Computed values

Within r2SCAN, Li$_3$SrCrN$_3$ [R-3, no. 148] is found to have a net magnetic moment of 0.0 μB/atom.